amorphous Fe75P19B6
functional: r²SCAN
remark: a learned potential made the glass
density: 7.039 g/cm³
mean coordination: 12.0
mean bond length: 2.523 Å
formation energy: -0.112 eV/atom

melt-quenched amorphous Hf0.45Al0.29La0.26O1.725
functional: r2SCAN+rVV10
remark: a learned potential made the glass
density: 7.017 g/cm³
Young's modulus: 116 GPa
mean coordination of the cations: 6.04
mean bond length: 2.166 Å
formation energy: -3.61 eV/atom

amorphous Si68Ba32 oxide
functional: r2SCAN+rVV10
remark: a learned potential made the glass
density: 3.660 g/cm³
Young's modulus: 62.0 GPa
mean coordination of the cations: 5.23
mean bond length: 2.210 Å
formation energy: -3.13 eV/atom

melt-quenched amorphous Al0.39Hf0.33Ti0.28O1.805
functional: r2SCAN+rVV10
remark: a learned potential made the glass
density: 5.772 g/cm³
Young's modulus: 145 GPa
mean coordination of the cations: 5.51
mean bond length: 1.967 Å
formation energy: -3.41 eV/atom

melt-quenched amorphous SiCaOxNy (Si:Ca = 51:49, O:N = 83:17)
functional: r2SCAN+rVV10
remark: a learned potential made the glass
density: 2.909 g/cm³
Young's modulus: 81.5 GPa
mean coordination of the cations: 5.11
mean bond length: 2.110 Å
formation energy: -2.87 eV/atom

melt-quenched amorphous AlZrOxNy (Al:Zr = 89:11, O:N = 80:20)
functional: r2SCAN+rVV10
remark: a learned potential made the glass
density: 3.471 g/cm³
Young's modulus: 167 GPa
mean coordination of the cations: 4.59
mean bond length: 1.871 Å
formation energy: -2.85 eV/atom

melt-quenched amorphous Zr0.59Y0.35Ti0.06O1.825
functional: r2SCAN+rVV10
remark: a learned potential made the glass
density: 5.331 g/cm³
Young's modulus: 133 GPa
mean coordination of the cations: 6.49
mean bond length: 2.190 Å
formation energy: -3.72 eV/atom

melt-quenched amorphous Si0.64La0.22Mg0.08K0.06O1.72
functional: r2SCAN+rVV10
remark: a learned potential made the glass
density: 3.476 g/cm³
Young's modulus: 71.0 GPa
mean coordination of the cations: 4.94
mean bond length: 2.051 Å
formation energy: -3.16 eV/atom